Calculated properties

[HSE06] C vacancy with added 4 H near the interface of nitrided SiO2 on the polar faces of 4H-SiC, 3.8 Å deep on the 4H-SiC side of interface 1, nitrided SiO₂/Si-face 4H-SiC(0001) (remark: one site in one model; one charge is only metastable; this method missed its lab check): position of the +1/0 charge transition level relative to the valence-band maximum of 4H-SiC = -0.20 eV
[r²SCAN] GaSb [F4̄3m, cubic], Ga PKA, E_PKA = 6.31 eV, single run, coordination 4 Sb, 144-atom box, 0 K, recoil angle ≈3° to [1̄1̄1̄] and 68° to a PKA-to-neighbor bond vector, impact parameter b = 2.3 Å for Sb 4.5 Å ahead (remark: not checked against measurements): total formation energy of the relaxed residual defects = 4.08 eV